Relaxed structures from a DFT study of these cases:
- W on Ga's site with added H near the interface of amorphous SiO2 on β-Ga2O3(-201)
- W on Ga's site near the interface of amorphous SiO2 on β-Ga2O3(-201)

They can include metastable forms and reference structures, such as a clean host or a free molecule. Learned potentials proposed many of the starting structures, and made any amorphous part.

A periodic cell (Ga59HO156Si33W, charge +3, net moment 1 μB), relaxed in r2SCAN:
250
Lattice="10.5862 0 0 0.3246 10.5813 0 0 0 27.0751" pbc="T T T"
Ga 8.003 0.594 0.349
Ga 4.106 6.82 0.274
Ga 10.287 2.894 0.585
Ga 1.764 4.779 0.685
O 9.777 1.124 0.857
O 3.522 5.162 0.902
O 5.821 7.167 0.903
O 8.057 9.405 0.908
O 1.443 3.042 1.144
O 8.974 6.543 1.061
O 2.085 0.375 1.224
Ga 6.381 8.835 1.255
O 10.768 8.896 1.265
O 6.936 1.634 1.414
O 3.046 7.994 1.37
O 6.29 4.489 1.495
O 5.152 10.125 1.511
O 4.154 2.408 1.551
O 9.099 3.849 1.565
O 0.846 5.977 1.703
Ga 0.131 0.075 2.266
Ga 7.467 3.238 2.254
Ga 4.561 4.228 2.297
Ga 6.63 6.135 2.329
Ga 9.045 8.444 2.257
Ga 5.397 1.134 2.412
Ga 1.482 7.558 2.413
Ga 3.521 9.608 2.362
Ga 2.374 2.088 2.467
Ga 9.711 5.458 2.527
O 7.208 7.991 2.967
O 1.725 9.328 3.317
O 9.534 10.04 3.278
O 3.511 0.801 3.432
O 0.753 1.51 3.358
O 5.695 2.852 3.434
O 2.993 3.673 3.399
O 5.116 5.721 3.432
O 10.056 7.285 3.42
O 7.975 5.302 3.45
O 6.386 0.086 3.686
O 8.488 2.29 3.669
O 0.139 4.377 3.742
O 4.528 8.578 3.673
O 2.325 6.541 3.789
Ga 8.066 0.591 4.187
Ga 10.187 2.701 4.21
Ga 1.842 4.831 4.241
Ga 6.21 9.009 4.247
Ga 4.036 6.917 4.264
Ga 1.54 9.429 5.204
Ga 3.402 0.956 5.295
Ga 5.577 3.078 5.265
Ga 7.781 5.215 5.286
Ga 9.949 7.315 5.28
O 3.21 9.862 5.844
O 5.082 1.411 5.882
O 7.26 3.549 5.873
O 9.461 5.651 5.91
O 1.032 7.787 5.877
O 0.056 0.038 6.019
O 6.586 6.412 6.011
O 8.736 8.513 5.986
O 7.89 0.711 6.062
O 2.242 2.164 6.065
O 10.063 2.823 6.089
O 4.428 4.26 6.078
O 1.669 4.935 6.109
O 3.854 7.048 6.111
O 6.019 9.159 6.077
Ga 9.405 10.035 7.024
Ga 6.096 0.35 7.093
Ga 0.688 1.574 7.072
Ga 8.296 2.46 7.084
Ga 2.876 3.685 7.111
Ga 10.49 4.564 7.129
Ga 5.055 5.791 7.075
Ga 2.079 6.68 7.093
Ga 7.222 7.908 7.065
Ga 4.24 8.814 7.09
O 9.495 1.216 8.093
O 3.274 5.426 8.116
O 5.466 7.551 8.078
O 2.717 8.207 8.134
O 7.614 9.661 8.066
O 4.867 10.349 8.139
O 6.773 1.848 8.186
O 1.085 3.331 8.157
O 8.93 3.948 8.222
O 0.536 6.094 8.179
O 1.696 0.512 8.32
O 6.096 4.747 8.337
O 8.264 6.811 8.278
O 10.397 8.955 8.284
O 3.904 2.63 8.374
Ga 1.516 9.405 8.812
Ga 5.596 3.071 8.913
Ga 7.768 5.177 8.943
Ga 9.924 7.286 8.876
Ga 3.374 0.959 8.959
Ga 9.349 1.353 9.927
Ga 5.234 7.643 9.888
Ga 7.437 9.861 9.881
Ga 0.917 3.454 10.024
Ga 3.095 5.526 9.96
O 7.094 7.986 10.288
O 9.148 10.252 10.413
O 4.796 5.961 10.473
O 0.403 1.8 10.596
O 2.599 3.888 10.618
O 2.003 6.795 10.748
O 1.363 9.433 10.666
O 3.159 1.139 10.791
O 5.654 3.207 10.782
O 9.719 7.364 10.778
O 4.302 8.871 10.806
O 6.015 0.248 10.935
O 10.306 4.623 10.922
O 7.618 5.322 10.872
O 8.302 2.295 11.267
Ga 10.305 9.221 11.574
Ga 0.504 6.192 11.702
Ga 2.701 8.37 11.726
Ga 5.678 4.834 11.77
Ga 1.497 0.726 11.898
W 7.777 7.259 11.916
Ga 6.434 1.835 11.951
Ga 3.502 2.801 12.018
Ga 8.746 4.104 11.962
Ga 4.647 10.482 12.014
H 6.666 8.421 12.212
O 8.708 8.823 12.522
O 10.399 0.184 12.635
O 6.193 6.454 12.617
O 2.928 9.999 12.687
O 4.772 1.621 12.773
O 4.168 4.411 12.828
O 0.657 7.862 12.849
O 1.919 2.303 12.948
Ga 9.154 1.417 12.992
O 1.404 5.147 13.002
O 8.918 6.01 13.024
O 3.578 7.275 13.032
O 6.989 3.762 13.173
O 9.682 3.132 13.343
O 7.477 0.81 13.361
O 5.59 9.503 13.495
Ga 3.066 5.654 13.65
Ga 7.405 9.646 13.659
Ga 0.843 3.539 13.772
Ga 5.197 7.726 13.795
O 7.434 7.739 14.247
Si 0.587 7.912 14.496
Si 8.494 6.518 14.579
Si 6.984 3.858 14.853
O 0.905 9.408 14.939
O 1.661 6.846 15.056
O 9.79 7.283 15.139
O 7.828 5.227 15.256
O 7.665 2.541 15.499
O 5.494 3.988 15.482
O 0.708 4.221 15.456
O 4.875 7.16 15.451
O 9.282 0.416 15.562
O 3.137 5.149 15.633
Si 1.504 5.498 15.991
Si 0.506 10.46 16.107
O 1.161 1.159 16.294
Si 8.132 1.269 16.389
O 3.23 2.799 16.392
Si 4.182 4.092 16.416
O 6.893 0.322 16.834
Si 4.881 8.014 16.797
O 3.928 9.347 16.814
O 6.432 8.471 17.069
Si 2.144 2.008 17.304
O 0.969 5.953 17.404
O 0.498 9.555 17.429
O 8.944 1.718 17.691
O 4.477 4.582 17.925
O 4.279 7.149 18.031
Si 6.79 9.774 17.972
O 3.086 1.059 18.178
O 8.146 4.137 18.178
O 1.328 2.958 18.329
Si 3.833 10.104 18.27
O 9.159 6.425 18.721
Si 4.889 5.895 18.839
O 6.491 6.101 18.789
Si 0.192 6.276 18.806
O 5.396 10.09 18.785
Si 8.486 2.718 18.869
Si 0.998 9.223 18.946
O 8.035 9.509 18.97
Si 7.92 5.449 19.112
O 2.591 9.465 19.112
O 0.768 7.674 19.314
O 7.101 2.183 19.523
Si 0.658 3.435 19.746
O 0.566 5.051 19.769
O 10.553 10.116 19.835
O 9.752 2.809 19.863
O 4.318 5.881 20.345
Si 9.004 9.786 20.258
O 7.896 4.954 20.646
Si 6.916 1.553 21.02
O 1.48 3.02 21.049
O 8.045 0.414 21.097
O 5.426 0.951 21.2
O 9.11 8.538 21.287
O 3.277 10.324 21.732
Si 7.292 4.335 22.026
Si 4.391 5.588 21.962
O 7.318 2.717 22.062
Si 4.142 0.812 22.176
O 5.734 4.72 22.188
O 3.537 2.28 22.376
Si 2.337 3.338 22.383
O 3.028 4.798 22.36
O 0.875 8.806 22.544
Si 9.816 8.648 22.751
Si 2.147 9.798 22.832
O 4.512 6.884 22.941
O 8.256 4.906 23.181
O 1.166 0.587 23.361
O 9.248 9.994 23.485
O 4.692 0.365 23.631
O 9.319 7.34 23.572
O 1.389 3.133 23.716
O 3.06 9.199 24.026
Si 8.261 6.22 24.119
O 6.732 6.666 24.26
Si 0.85 1.761 24.39
Si 5.201 7.136 24.418
O 9.853 1.628 24.726
Si 4.402 9.883 24.659
Si 8.956 0.246 24.861
O 5.441 8.692 24.878
O 8.709 5.797 25.607
O 4.264 6.515 25.579
O 7.634 0.703 25.652
O 1.55 1.496 25.863
O 9.917 9.729 25.911
O 3.711 0.029 26.076
O 0.235 7.239 26.315
O 1.803 9.402 26.345
Si 2.213 0.228 26.641
O 10.726 4.638 26.709
Si 9.784 6.048 26.748
Si 0.365 8.798 26.674

A periodic cell (Ga59HO156Si33W, charge +4), relaxed in r2SCAN:
250
Lattice="10.5862 0 0 0.3246 10.5813 0 0 0 27.0751" pbc="T T T"
Ga 8.009 0.597 0.333
Ga 4.101 6.804 0.261
Ga 10.281 2.891 0.582
Ga 1.772 4.759 0.659
O 9.784 1.118 0.839
O 3.514 5.165 0.893
O 5.818 7.162 0.877
O 8.067 9.399 0.872
O 9 6.553 1.05
O 2.074 0.351 1.215
O 1.411 3.054 1.173
Ga 6.385 8.834 1.19
O 10.781 8.89 1.251
O 6.975 1.628 1.419
O 3.047 7.984 1.367
O 4.125 2.388 1.47
O 6.31 4.488 1.455
O 5.157 10.102 1.498
O 9.108 3.843 1.584
O 0.864 5.943 1.724
Ga 0.154 0.087 2.245
Ga 4.572 4.091 2.199
Ga 9.044 8.444 2.225
Ga 5.332 1.213 2.288
Ga 7.463 3.241 2.264
Ga 6.593 6.122 2.307
Ga 3.522 9.611 2.345
Ga 2.483 2.093 2.391
Ga 1.48 7.551 2.385
Ga 9.718 5.447 2.502
O 7.2 7.999 2.943
O 0.803 1.498 3.346
O 1.711 9.309 3.312
O 9.531 10.046 3.256
O 3.494 0.739 3.436
O 5.803 2.886 3.438
O 3.006 3.655 3.447
O 7.98 5.327 3.434
O 5.11 5.681 3.413
O 10.054 7.287 3.407
O 6.338 0.149 3.663
O 8.515 2.314 3.702
O 4.491 8.576 3.686
O 10.686 4.41 3.811
O 2.285 6.567 3.827
Ga 8.036 0.612 4.106
Ga 10.239 2.677 4.164
Ga 1.846 4.822 4.185
Ga 4.03 6.887 4.193
Ga 6.18 9.058 4.151
Ga 3.407 0.951 5.248
Ga 5.611 3.083 5.219
Ga 7.816 5.185 5.237
Ga 9.97 7.299 5.24
Ga 1.55 9.414 5.169
O 5.064 1.443 5.899
O 7.271 3.567 5.937
O 1.023 7.796 5.922
O 3.189 9.876 5.876
O 0.086 0.018 6.038
O 7.897 0.706 6.04
O 9.444 5.682 5.986
O 8.781 8.498 6.005
O 6.027 9.161 6.022
O 2.276 2.126 6.126
O 10.11 2.789 6.082
O 4.459 4.237 6.089
O 1.691 4.909 6.103
O 6.646 6.364 6.065
O 3.866 7.036 6.082
Ga 6.106 0.361 7.018
Ga 8.336 2.418 7.037
Ga 5.062 5.78 7.015
Ga 2.108 6.658 7.038
Ga 7.226 7.939 6.988
Ga 4.252 8.812 7.013
Ga 9.431 10.034 6.987
Ga 0.716 1.536 7.074
Ga 2.919 3.656 7.084
Ga 10.554 4.512 7.056
O 5.481 7.557 8.035
O 7.614 9.661 8.028
O 9.505 1.195 8.114
O 3.281 5.412 8.102
O 4.898 10.331 8.132
O 6.798 1.831 8.213
O 1.101 3.304 8.191
O 8.991 3.931 8.176
O 0.569 6.046 8.188
O 2.76 8.165 8.169
O 10.409 8.976 8.319
O 1.697 0.497 8.387
O 3.915 2.647 8.44
O 6.054 4.768 8.368
O 8.191 6.947 8.384
Ga 7.786 5.184 8.603
Ga 9.957 7.274 8.728
Ga 1.549 9.374 8.833
Ga 3.4 0.947 8.932
Ga 5.627 3.064 8.929
Ga 4.999 7.709 9.749
Ga 7.367 10.021 9.771
Ga 9.313 1.328 9.945
Ga 3.028 5.508 9.907
Ga 0.907 3.393 10.028
O 9.062 10.238 10.445
O 4.703 6.045 10.485
O 7.762 5.449 10.599
O 6.748 8.254 10.622
O 0.344 1.785 10.677
O 2.541 3.92 10.692
O 9.685 7.266 10.698
O 4.108 8.959 10.664
O 1.274 9.409 10.707
O 5.922 0.403 10.792
O 3.118 1.178 10.794
O 5.616 3.327 10.83
O 1.959 6.773 10.762
O 8.165 2.337 11.097
O 10.275 4.525 11.113
H 6.301 8.695 11.419
W 7.995 6.902 11.644
Ga 10.197 9.225 11.592
Ga 2.644 8.385 11.727
Ga 5.493 4.937 11.777
Ga 0.579 6.087 11.764
Ga 1.44 0.709 11.922
Ga 6.452 1.863 11.909
Ga 4.582 10.546 11.892
Ga 3.498 2.799 12.039
Ga 8.855 3.718 12.093
O 8.539 8.607 12.412
O 6.336 6.523 12.534
O 10.359 0.099 12.701
O 2.923 10.005 12.697
O 4.805 1.617 12.769
O 4.146 4.426 12.922
O 0.572 7.806 12.859
O 5.739 9.28 12.913
O 1.946 2.257 12.996
O 3.597 7.252 12.977
O 1.419 5.097 13.099
O 8.835 6.08 13.09
O 7.117 3.772 13.187
O 7.504 0.698 13.386
O 9.757 2.89 13.507
Ga 7.415 9.538 13.609
Ga 9.258 1.129 13.675
Ga 5.222 7.721 13.743
Ga 3.052 5.7 13.753
Ga 0.906 3.47 13.874
Si 0.547 7.896 14.51
O 7.3 7.902 14.553
Si 8.358 6.671 14.663
Si 7.008 3.892 14.87
O 0.884 9.397 14.961
O 1.623 6.826 15.065
O 9.734 7.338 15.154
O 7.775 5.303 15.271
O 4.765 7.273 15.398
O 9.335 0.513 15.549
O 7.678 2.554 15.519
O 5.501 3.997 15.463
O 0.732 4.19 15.534
O 3.142 5.175 15.695
Si 1.498 5.494 16.053
Si 0.578 10.449 16.156
O 1.206 1.157 16.308
O 3.252 2.796 16.383
Si 4.203 4.09 16.434
Si 8.107 1.304 16.463
Si 4.83 8.04 16.806
O 6.913 0.302 16.852
O 3.889 9.379 16.862
O 6.377 8.474 17.103
Si 2.172 2.037 17.335
O 0.945 6.002 17.431
O 0.479 9.566 17.465
O 8.97 1.725 17.722
O 4.512 4.556 17.94
O 4.246 7.107 17.992
Si 6.776 9.757 18.011
O 3.102 1.096 18.221
O 8.172 4.143 18.182
O 1.337 2.996 18.325
Si 3.826 10.134 18.326
O 9.151 6.442 18.741
Si 4.893 5.893 18.846
O 6.493 6.11 18.767
O 5.392 10.106 18.818
Si 8.508 2.739 18.911
Si 10.766 6.3 18.852
Si 0.981 9.246 19.006
O 8.032 9.492 18.982
Si 7.916 5.456 19.121
O 2.571 9.503 19.146
O 0.761 7.697 19.353
O 7.119 2.188 19.527
Si 0.684 3.453 19.772
O 0.573 5.067 19.79
O 9.782 2.818 19.884
O 10.524 10.151 19.851
O 4.322 5.894 20.343
Si 8.982 9.784 20.29
O 7.883 4.943 20.641
Si 6.898 1.568 21.033
O 1.53 3.024 21.043
O 7.998 0.403 21.11
O 5.397 0.999 21.177
O 9.122 8.529 21.292
O 3.276 10.354 21.725
Si 7.289 4.343 22.042
Si 4.393 5.602 21.972
O 7.323 2.725 22.066
Si 4.141 0.831 22.192
O 5.73 4.723 22.182
O 3.547 2.296 22.434
Si 2.348 3.352 22.41
O 3.027 4.816 22.36
O 0.891 8.818 22.528
Si 9.836 8.651 22.76
Si 2.16 9.811 22.838
O 4.525 6.903 22.93
O 8.271 4.92 23.171
O 1.18 0.596 23.372
O 9.264 10.004 23.466
O 4.73 0.347 23.613
O 9.341 7.342 23.572
O 1.371 3.148 23.714
O 3.088 9.2 24.008
Si 8.271 6.231 24.119
O 6.741 6.674 24.234
Si 0.853 1.77 24.403
Si 5.211 7.144 24.417
O 9.856 1.628 24.726
Si 4.424 9.885 24.657
Si 8.965 0.242 24.855
O 5.459 8.694 24.888
O 7.638 0.689 25.636
O 8.711 5.812 25.604
O 4.268 6.514 25.561
O 1.56 1.511 25.866
O 9.929 9.712 25.886
O 3.722 0.039 26.059
O 0.265 7.234 26.307
O 1.817 9.413 26.32
Si 2.229 0.238 26.635
O 10.723 4.638 26.698
Si 9.799 6.054 26.735
Si 0.386 8.797 26.658

A periodic cell (Ga59HO156Si33W, charge +4), relaxed in r2SCAN:
250
Lattice="10.5862 0 0 0.3246 10.5813 0 0 0 27.0751" pbc="T T T"
Ga 8.016 0.572 0.336
Ga 4.115 6.783 0.27
Ga 10.291 2.867 0.582
Ga 1.781 4.739 0.657
O 9.79 1.095 0.844
O 3.524 5.143 0.894
O 5.831 7.137 0.89
O 8.075 9.375 0.879
O 9.011 6.53 1.056
O 2.075 0.334 1.218
O 1.421 3.035 1.174
Ga 6.394 8.811 1.196
O 10.789 8.869 1.254
O 6.985 1.605 1.423
O 3.058 7.964 1.368
O 4.137 2.367 1.47
O 6.326 4.466 1.464
O 5.164 10.08 1.492
O 9.121 3.817 1.592
O 0.877 5.918 1.729
Ga 0.164 0.064 2.248
Ga 4.584 4.069 2.201
Ga 9.054 8.421 2.226
Ga 5.341 1.19 2.287
Ga 7.474 3.216 2.271
Ga 6.608 6.098 2.321
Ga 3.533 9.59 2.345
Ga 2.494 2.072 2.389
Ga 1.493 7.529 2.385
Ga 9.73 5.42 2.504
O 7.216 7.975 2.953
O 0.813 1.478 3.345
O 1.722 9.285 3.314
O 9.542 10.019 3.263
O 3.507 0.714 3.432
O 5.815 2.86 3.443
O 3.02 3.631 3.445
O 7.997 5.305 3.45
O 5.118 5.656 3.414
O 10.068 7.264 3.405
O 6.349 0.122 3.659
O 8.525 2.29 3.708
O 4.505 8.553 3.686
O 10.701 4.39 3.819
O 2.297 6.548 3.83
Ga 8.045 0.587 4.104
Ga 10.251 2.656 4.163
Ga 1.864 4.8 4.181
Ga 4.045 6.865 4.196
Ga 6.192 9.034 4.159
Ga 3.425 0.922 5.245
Ga 5.632 3.047 5.226
Ga 9.994 7.263 5.23
Ga 1.564 9.384 5.173
Ga 7.831 5.161 5.256
O 5.083 1.406 5.902
O 7.291 3.538 5.945
O 1.037 7.765 5.934
O 3.205 9.847 5.872
O 7.908 0.669 6.038
O 9.469 5.653 5.998
O 6.049 9.136 6.028
O 0.42 10.572 6.031
O 2.286 2.096 6.107
O 10.119 2.765 6.085
O 4.485 4.203 6.098
O 1.726 4.883 6.098
O 6.647 6.343 6.051
O 3.886 7.009 6.085
O 8.815 8.432 6.061
Ga 6.119 0.323 7.036
Ga 8.347 2.39 7.045
Ga 10.579 4.471 7.048
Ga 5.086 5.746 7.026
Ga 2.153 6.625 7.04
Ga 7.224 7.896 7.003
Ga 4.259 8.788 7.019
Ga 9.438 10.021 6.987
Ga 0.734 1.504 7.065
Ga 2.935 3.623 7.076
O 5.495 7.533 8.03
O 7.633 9.624 8.049
O 9.519 1.168 8.108
O 3.333 5.396 8.119
O 4.907 10.294 8.142
O 6.81 1.798 8.201
O 1.135 3.28 8.166
O 9.017 3.886 8.219
O 0.614 6.005 8.172
O 2.767 8.15 8.167
O 10.413 8.965 8.319
O 1.706 0.465 8.38
O 3.918 2.603 8.414
O 6.078 4.728 8.385
O 8.21 6.838 8.383
Ga 9.97 7.241 8.522
Ga 7.799 5.094 8.741
Ga 1.554 9.347 8.843
Ga 3.407 0.912 8.936
Ga 5.624 3.018 8.905
Ga 5.109 7.732 9.764
Ga 7.419 9.932 9.816
Ga 9.337 1.351 9.938
Ga 3.162 5.514 9.94
Ga 0.96 3.416 10.001
O 6.938 8.088 10.43
O 4.83 6.049 10.539
O 9.122 10.244 10.463
O 0.384 1.805 10.641
O 9.713 7.18 10.608
O 2.596 3.929 10.665
O 4.2 8.927 10.729
O 1.293 9.391 10.711
O 5.971 0.301 10.834
O 3.156 1.165 10.789
O 5.593 3.234 10.796
O 7.697 5.288 10.803
O 2.067 6.79 10.772
O 10.35 4.577 11.044
O 8.181 2.362 11.068
W 8.102 7.07 11.44
Ga 0.669 6.098 11.724
Ga 2.691 8.405 11.743
Ga 10.271 9.356 11.681
Ga 5.727 4.8 11.828
Ga 1.493 0.784 11.921
Ga 6.48 1.799 11.874
Ga 8.803 3.876 11.941
H 5.446 6.928 11.93
Ga 4.619 10.525 11.937
Ga 3.563 2.824 12.004
O 8.545 8.659 12.405
O 6.188 6.677 12.524
O 10.399 0.231 12.733
O 2.909 10.033 12.691
O 4.83 1.631 12.755
O 0.527 7.841 12.821
O 4.209 4.453 12.86
O 1.972 2.328 12.966
O 8.662 6.17 13.025
O 1.476 5.146 13.08
O 3.623 7.321 13.065
O 7.018 3.862 13.153
O 5.615 9.465 13.214
O 7.524 0.744 13.313
O 9.707 3.037 13.395
Ga 9.236 1.277 13.636
Ga 7.373 9.594 13.577
Ga 3.133 5.696 13.719
Ga 0.882 3.53 13.804
Ga 5.191 7.871 13.957
Si 0.487 7.921 14.488
Si 8.282 6.712 14.592
O 7.246 7.97 14.559
Si 6.944 3.951 14.849
O 0.808 9.428 14.932
O 1.565 6.876 15.055
O 9.669 7.354 15.094
O 7.71 5.354 15.248
O 9.299 0.592 15.503
O 7.637 2.599 15.454
O 5.449 4.033 15.465
O 0.68 4.221 15.473
O 4.741 7.228 15.539
O 3.092 5.202 15.65
Si 1.441 5.526 15.999
Si 0.529 10.501 16.118
O 1.172 1.199 16.27
Si 8.07 1.363 16.427
O 3.205 2.846 16.379
Si 4.15 4.142 16.429
O 6.889 0.353 16.841
Si 4.795 8.066 16.905
O 3.854 9.405 16.885
O 6.344 8.52 17.151
Si 2.121 2.078 17.314
O 0.89 5.991 17.397
O 0.434 9.636 17.441
O 8.938 1.791 17.68
O 4.448 4.624 17.929
Si 6.744 9.827 18.019
O 4.2 7.184 18.119
O 3.052 1.145 18.205
O 8.106 4.169 18.192
O 1.284 3.03 18.311
Si 3.785 10.191 18.33
O 9.11 6.461 18.741
O 6.447 6.136 18.789
Si 10.728 6.323 18.818
O 5.355 10.19 18.815
Si 8.475 2.764 18.901
Si 4.849 5.918 18.888
Si 0.941 9.289 18.976
O 7.996 9.551 18.992
Si 7.873 5.483 19.133
O 2.524 9.561 19.145
O 0.727 7.732 19.286
O 7.108 2.172 19.526
Si 0.65 3.493 19.763
O 0.546 5.107 19.777
O 10.489 10.178 19.845
O 9.748 2.853 19.873
Si 8.957 9.805 20.299
O 4.293 5.858 20.386
O 7.841 4.972 20.654
Si 6.885 1.573 21.041
O 1.496 3.067 21.038
O 7.98 0.407 21.148
O 5.382 1.012 21.184
O 9.111 8.533 21.281
O 3.268 10.349 21.722
Si 4.372 5.59 22.013
O 7.314 2.735 22.064
Si 7.27 4.35 22.055
Si 4.123 0.836 22.19
O 5.71 4.713 22.23
O 3.508 2.294 22.418
Si 2.313 3.356 22.414
O 3.003 4.816 22.411
O 0.888 8.809 22.512
Si 9.835 8.64 22.747
Si 2.153 9.804 22.832
O 4.519 6.905 22.949
O 8.263 4.914 23.18
O 1.166 0.584 23.371
O 9.261 9.982 23.47
O 4.71 0.358 23.615
O 9.353 7.326 23.557
O 1.339 3.136 23.716
O 3.08 9.198 24.007
Si 8.277 6.23 24.119
O 6.753 6.696 24.234
Si 0.833 1.754 24.404
Si 5.219 7.149 24.427
O 9.838 1.607 24.731
Si 4.413 9.889 24.657
Si 8.956 0.216 24.859
O 5.452 8.701 24.895
O 7.628 0.656 25.643
O 8.716 5.81 25.605
O 4.288 6.505 25.572
O 1.538 1.499 25.871
O 9.928 9.69 25.891
O 3.713 0.045 26.058
O 0.276 7.214 26.312
O 1.818 9.4 26.323
Si 2.222 0.23 26.636
O 10.726 4.619 26.699
Si 9.806 6.036 26.736
Si 0.391 8.778 26.66
